Simulation summary

The (110) surface of Sc2RuBi (space group P4/mmm) (6.9 Å film) was studied in HSE (remark: doubtful: it includes the strain energy of another functional's geometry), where its surface formation energy equals 1.30 J m⁻².
Within GGA-PBEsol, C14 Fe2Hf (10-10) (space group #194) (8.4 Å thin film) is found to have a surface formation energy of 2.76 J m⁻².
The (100) surface of HfRuPdGa (space group I-4m2) (4.2 Å film) was studied in PET-OMAD-S (machine-learned potential), where its surface formation energy equals 1.71 J m⁻².
Within MS-B86bl, CuAu-type IrNb (101) (4.6 Å thin film) (remark: doubtful: it includes the strain energy of another functional's geometry) is found to have a surface formation energy of 2.30 J m⁻².
The (010) surface of Mg3Se2Te (space group Cc) (19.4 Å film) was studied in PET-OMat-S (machine-learned potential), where its surface formation energy equals 0.36 J m⁻².
cubic GaRhVTi (110) (space group #216) (8.6 Å thin film) was studied in GGA-PBEsol, where its surface formation energy equals 2.24 J m⁻².
hexagonal Ca3STe2 (10-10) (space group #194) (11.0 Å thin film) was studied in HSE (remark: doubtful: the cells may differ in a second way, such as a distortion that only some of them made, so their differences needn't come from the stated change), where its surface formation energy equals 0.93 J m⁻².
Within GGA-PBEsol, tetragonal In2YBa (110) (space group #123) (8.3 Å thin film) is found to have a surface formation energy of 0.68 J m⁻².
The (110) surface of Rh3Cu4 (space group I4/mmm) (5.7 Å film) was studied in r²SCAN, where its surface formation energy equals 2.20 J m⁻².
monoclinic ordered In0.2Al0.8As0.6Sb0.4 (100) (space group #5) (9.4 Å thin film) was studied in GGA-PBEsol, where its surface formation energy equals 1.03 J m⁻².
orthorhombic CdNaAs (001) (space group #62) (8.0 Å thin film) was studied in DFT-LDA (remark: doubtful: it includes the strain energy of another functional's geometry), where its surface formation energy equals 0.63 J m⁻².
The (100) surface of PdAuAgIn (space group I-4m2) (6.2 Å film) was studied in SevenNet-l3i5 (machine-learned potential), where its surface formation energy equals 0.84 J m⁻².
tetragonal ordered Hf0.8Zr0.2Co (110) (space group #123) (6.6 Å thin film) was studied in r²SCAN (remark: doubtful), where its surface formation energy equals 2.21 J m⁻².
Within GGA-PBEsol, rhombohedral ordered Ga0.6Al0.4P0.6Sb0.4 (11-20) (space group #160) (8.1 Å thin film) is found to have a surface formation energy of 0.60 J m⁻².
orthorhombic CdBaO2 (001) (space group #62) (17.9 Å thin film) was studied in r2SCAN-L (remark: doubtful: it includes the strain energy of another functional's geometry), where its surface formation energy equals 0.92 J m⁻².
L21 SnNiRh2 (110) (4.3 Å thin film) was studied in PET-OMat-S (machine-learned potential), where its surface formation energy equals 1.37 J m⁻².
Within r2SCAN+D3(BJ)-ATM, the (100) surface of Ba2OHI (space group C2/m) (6.1 Å film) is found to have a surface formation energy of 0.40 J m⁻².
orthorhombic ruthenium diboride (100) (4.3 Å thin film) was studied in r²SCAN, where its surface formation energy equals 2.85 J m⁻².
Within HSE12s, tetragonal In3Sc2Ca (101) (space group #123) (13.6 Å thin film) (remark: doubtful: it includes the strain energy of another functional's geometry) is found to have a surface formation energy of 0.97 J m⁻².
Within mBEEF, monoclinic UCaBa2O6 (010) (space group #14) (6.1 Å thin film) (remark: doubtful: it includes the strain energy of another functional's geometry) is found to have a surface formation energy of 1.00 J m⁻².
The (100) surface of KCd2F5 (space group Immm) (7.0 Å film) was studied in GGA-PBEsol, where its surface formation energy equals 0.39 J m⁻².
tetragonal Ni2SrSi2N (100) (space group #139) (9.5 Å thin film) was studied in r²SCAN, where its surface formation energy equals 1.56 J m⁻².
hexagonal Ag3Pt2Sc3 (10-10) (space group #189) (18.8 Å thin film) was studied in r2SCAN+SOC (remark: doubtful: it includes the strain energy of another functional's geometry), where its surface formation energy equals 1.80 J m⁻².
tetragonal MnCd4S4Se (100) (space group #82) (9.2 Å thin film) was studied in HSE, where its surface formation energy equals 0.65 J m⁻².